Calculated properties

RbCuCl3 in I4/mmm, neutral Cl-on-Cu antisite (4-fold site), 30-atom cell, from the pure elements by DFT-PBEsol => E_f 1.9 eV
Rb3NbSe3Te in R3m, neutral niobium interstitial (Nb(i)), relative to the pure elements, supercell of 32 atoms by DFT-r2SCAN => E_f 2.3 eV
CaScPt2Al in I-4m2, neutral Al-on-Sc antisite, 25-atom cell, from the pure elements by MACE-MPA-0 (machine-learned potential) => E_f 0.0 eV
Ba3YSb3 in C2/c, neutral yttrium vacancy (V(Y)), relative to the pure elements, supercell of 28 atoms by DFT-r2SCAN => E_f 4.5 eV